LDA predicts that trigonal Co2 Ge2 Pb1 [P-3m1] has a N(E) within ~0.2 eV of E_F of 0.648 states/eV per atom, a polycrystalline shear modulus in the Voigt-Reuss-Hill approximation of 26.17 GPa, an aggregate Young's modulus Y (VRH) of 73.59 GPa, an elastic constant C11 of 150.4 GPa, an elastic constant C12 of 115.7 GPa and an elastic constant C13 of 85.14 GPa. OFR2 predicts that hexagonal B1 Si2 Zr6 [P-62m] (lattice parameters set to Ti6BSi2 values) has a N(E) within ~0.2 eV of E_F of 0.816 states/eV per atom. BLYP gives Co2HfGa [P4/mmm] (+3% biaxial strain in the (001) plane) a N(E) within ~0.2 eV of E_F of 0.718 states/eV per atom, an average Fermi velocity of 2.775 10⁵ m/s, a spin polarization near the Fermi level of 19.17 % and a highest spin moment of any atom of 0.256 μB. r2SCAN predicts that tetragonal Li4 Ni1 Zn3 [P4/mmm] (lattice parameters set to Mg4NiZn3 values) has a N(E) within ~0.2 eV of E_F of 0.429 states/eV per atom. PBEsol gives tetragonal Heusler Rh2FeSb a N(E) within ~0.2 eV of E_F of 0.810 states/eV per atom, an average Fermi velocity of 3.000 10⁵ m/s, a spin polarization near the Fermi level of -55.76 % and a highest spin moment of any atom of 2.871 μB. HSE03 gives Pd2AuAl [P4/mmm] a N(E) within ~0.2 eV of E_F of 0.269 states/eV per atom and an average Fermi velocity of 9.682 10⁵ m/s. WC gives orthorhombic Ta1 W2 [Cmmm] a N(E) within ~0.2 eV of E_F of 0.431 states/eV per atom. PBEsol gives rhombohedral Ga1 N1 Ti2 [R-3m] a N(E) within ~0.2 eV of E_F of 0.423 states/eV per atom, an average Fermi velocity of 3.255 10⁵ m/s, a polycrystalline shear modulus in the Voigt-Reuss-Hill approximation of 102.9 GPa, an aggregate Young's modulus Y (VRH) of 256.2 GPa, an elastic constant C11 of 323.1 GPa and an elastic constant C12 of 80.83 GPa.